First-principles data

At the RPBE//rev-vdW-DF2 level, the reaction Rh(EtCp)(chd)* → Rh(cyclo[CH2CHCHCHCHCH])(EtCp)* + H* on Rh(111) precovered with 7.6 O per nm² (1.57 nm² cell, chd: 1,3-cyclohexadiene) (remark: the layer has a lower arrangement that the search missed; counts from the reactant's rearranged layer; the top may be too high, as its layer is in a higher form than the reactant's; the search may have missed a lower arrangement of the layer; it binds differently on the clean surface) shows a transition-state energy relative to that on the clean surface, both referenced to the gas phase of -0.65 eV.
According to RPBE on r2SCAN geometries, the recoil ejection of H from the surface of AlN(10-10):OH,H (OH on each top Al, H on each top N) (kick along the outward normal to the H atom, which has 1 H-O bond to the surface and is outermost, 0.93 nm² cell at 0 K) (remark: not checked against measurements) has a ΔE for removal of neutral H to infinity (all atoms frozen) of 5.34 eV.
At the rev-vdW-DF2 level, the band of the wag of CH2 bonded to C and Ir (one mode per cell) at the reacting site after the step Ru(EtCp)2 → C14H17Ru* + H* (Ru(EtCp)2 dissociates at a C-H bond of an ethyl's CH3) on Ir(111), with a quarter layer of O in fcc hollows (2×2) (1.0 nm² cell) (remark: not checked against measurements; the product may have lower forms) shows a surface-normal component of the infrared intensity per cell of 0.0 km/mol.
At the PBE0-D3(BJ)//ωB97X-D3(BJ) level, the reactant complex of the gas-phase reaction Hf(CH3O)3Cp + cyclo[NHSiH2NHSiH2] → Hf(NHSiH2NHSiH2OCH3)(CH3O)2Cp (singlet; second reactant: a molecular model of a silazane ring of two Si; surface modeled: silicon nitride) (remark: not checked against measurements; a structure keeps a stray imaginary mode) shows a relative enthalpy at 298 K (vs. separated reactants) of -32.0 kJ mol⁻¹.